DFT results

Q: What does r²SCAN-L give for Br substituting for S in Hf2TiSSe5 (space group P3m1) (1 in 4)?
A: The computed gap between the highest occupied and lowest unoccupied levels is 0.000 eV.

Task: estimate the r²SCAN+rVV10 result for a neutral Mg interstitial in Mg5Rh4In (space group P4/mmm) (40-atom cell).
Answer: density of states within about 0.4 eV of the Fermi energy 0.439 states/eV per atom

Task: estimate the vdW-DF-cx result for the (11-20) surface of AuCu5Sn6 (space group R-3) (3.6 Å film).
Answer: work function Φ 4.21 eV

Task: estimate the r2SCAN meta-GGA result for a S_N center (site 2 of 5) in ordered In₀.₆Ga₀.₄N (space group Cm) (1 out of 15).
Answer: lattice constant a 5.952 Å, b-axis lattice constant 3.436 Å, unit-cell edge length c 14.36 Å, average bond length at the dopant site (4 nearest neighbors) 2.482 Å and relative change in mean atomic volume 4.271 %

Task: estimate the HSE06 hybrid DFT result for ordered LuTe₀.₅Se₀.₂₅S₀.₂₅ (space group P2/m).
Answer: ΔHf -1.58 eV atom⁻¹

Q: What does r2SCAN meta-GGA give for Al₄NiCu₃Rh₄ (space group Amm2)?
A: The ΔHf is -0.31 eV atom⁻¹.

Task: estimate the MACE-MPA-0 (machine-learned potential) result for the (001) face of GaAgOS (space group P2₁/c) (t_film = 11.6 Å).
Answer: specific surface energy 0.31 J/m2

Task: estimate the DFT (PBEsol) result for a Mo_U center in UKO₃ (space group Pm3̄m) (1 out of 7).
Answer: lattice constant a 4.227 Å, average bond length at the dopant site (6 nearest neighbors) 2.047 Å and relative change in mean atomic volume -3.990 %

Q: What does DFT (PBEsol) give for the (110) face of Hf₃Lu₄O₁₂ (space group P1̄) (t_film = 7.8 Å)?
A: The computed minimum direct band gap is 3.739 eV.

Task: estimate the r2SCAN meta-GGA result for the (100) face of Sn₃Ru₄Sc (space group I4/mmm) (t_film = 6.7 Å).
Answer: density of states within about 0.2 eV of the Fermi energy 0.758 states/eV per atom

Q: What does optB88-vdW give for the (10-11) surface of RhCo4 (space group R-3m) (6.6 Å film)?
A: The density of states within about 0.2 eV of the Fermi energy is 1.373 states/eV per atom, the spin polarisation in the vicinity of the Fermi level is -53.50 % and the maximum site-projected spin moment is 1.937 μ_B.

Q: What does DFT (PBEsol) give for SnCd₂Se₄ (space group I4̄)?
A: The CBM effective mass is 0.08 mₑ.

Task: estimate the r2SCAN meta-GGA result for a neutral V_Pt center (site 2 of 5) in Pt₁₄RhW (space group P4/mmm) (32-atom supercell, referenced to the pure elements).
Answer: defect formation energy 0.80 eV

Q: What does HSE06 hybrid DFT give for an In_Sn center (site 3 of 3) in Sn₇Ni₅ (space group I4mm) (1 out of 21)?
A: The substitutional energy is -0.37 eV.

Task: estimate the B3LYP result for Si₄As₃NO₂ (space group P1).
Answer: absorption edge at α = 10 μm⁻¹ 3.549 eV, reflectivity at 589 nm 20.70 %, RI at 589 nm 2.670, k at 589 nm 0.000, RI at 193 nm 2.288 and k at 193 nm 1.846

Q: What does optPBE-vdW give for Y₄ON (space group F222) (remark: doubtful: it includes the strain energy of another functional's geometry)?
A: The Y₂O–Y₂N mixing energy (I41/amd endmembers as reference) is -12.39 meV atom⁻¹.